Simulation summary

TiTa2W3Ru3Sn (P4/nmm, no. 129) by r²SCAN → bulk modulus 257 GPa
BaBi3 (Pm-3m, no. 221) by r2SCAN+rVV10 → bulk modulus 45 GPa
Ag4Zn (I4/m, no. 87) by r²SCAN → bulk modulus 105 GPa
Cs2BrCl5 (P21/m) by r²SCAN → bulk modulus 11 GPa
MoNOF7 (P1, no. 1) by r2SCAN+rVV10 → bulk modulus 22 GPa
Ca2(O2)F2 (P63/mmc, no. 194) by r2SCAN+rVV10 → bulk modulus 89 GPa
CuBS2 (P-4m2, no. 115) by r²SCAN → bulk modulus 122 GPa
NaLaTaVO6 (Pc, no. 7) by r2SCAN+U → bulk modulus 170 GPa
CoO2 (Pbcn, no. 60) by r²SCAN → bulk modulus 264 GPa
Ti2TaO2N3 (Cmcm, no. 63) by r²SCAN → bulk modulus 218 GPa
Ra2YBiO6 (Fm-3m, no. 225) by r²SCAN → bulk modulus 125 GPa
Zn3MoN4 (Pmn21, no. 31) by r²SCAN → bulk modulus 160 GPa